Computed values

With r2SCAN meta-GGA, we obtain for B1 CsF (at 4 GPa) a CBM effective mass of 0.55 m0.
Calculations on zinc-blende GaP in F-43m with PBE+D3(BJ) (remark: doubtful) yield a CBM effective mass of 0.31 m0. Experiment gives it an electron mass of 0.25 m_e (n-type, cyclotron mass, B along [100], pulsed-field cyclotron resonance).
With PBE+D3(BJ), we obtain for zinc-blende AlAs in F-43m (-1% uniaxial strain along [001]) (remark: doubtful: the result may have an error that comes from the set-up or the analysis) a CBM effective mass of 0.33 m0. Measurements on unstrained AlAs (zinc blende, F-43m) find an electron mass of 0.71 m_e (density-of-states).
Calculations on rutile HfO2 with DFT (PBEsol) yield a CBM effective mass of 0.72 m0.
With DFT (PBEsol), we obtain for InAl2Sb3 in I-4m2, no. 119 a CBM effective mass of 0.05 m0.
Calculations on NaTaN2 in R-3m, no. 166 with DFT (PBE) yield a CBM effective mass of 0.62 m0.
Calculations on AlInSb2 in P-4m2, no. 115 with DFT (PBE) (remark: doubtful: the gap is so narrow that the bands may be inverted) yield a CBM effective mass of 0.02 m0.
With DFT (PBEsol), we obtain for MgGeN2 in R-3m, no. 166 (+3% biaxial strain in the (0001) plane) a CBM effective mass of 0.40 m0.
Calculations on YInN2 in P-4m2 with DFT-LDA yield a CBM effective mass of 0.22 m0.
With r2SCAN meta-GGA, we obtain for calcite CaCO3 in R-3c (at 20 GPa) (remark: doubtful) a CBM effective mass of 1.62 m0.
With DFT (PBE), we obtain for GaAlP2 in P-4m2, no. 115 (+3.6% biaxial strain in the (110) plane, other dimensions held) (remark: doubtful) a CBM effective mass of 0.19 m0.
Calculations on GaBNP in P3m1, no. 156 (+3.6% biaxial strain in the (0001) plane) with AM05 (remark: doubtful: the gap is so narrow that the bands may be inverted) yield a CBM effective mass of 0.23 m0.
Calculations on Al3P2Sb in I-4m2, no. 119 (-0.8% biaxial strain in the (001) plane) with RPBE yield a CBM effective mass of 0.36 m0.
Calculations on zinc-blende CdTe in F-43m (-1.5% biaxial strain in the (110) plane, other dimensions held) with PBEsol+D3 yield a CBM effective mass of 0.06 m0. Experiment gives unstrained CdTe (zincblende, F-43m) an electron mass of 0.1 m_e (300 K).
With DFT-LDA, we obtain for TiOS in P213, no. 198 (on the lattice of ZrOS) a CBM effective mass of 1.48 m0.
With DFT (PBEsol), we obtain for half-Heusler TiNiGe in F-43m (at 3 GPa) a CBM effective mass of 0.87 m0.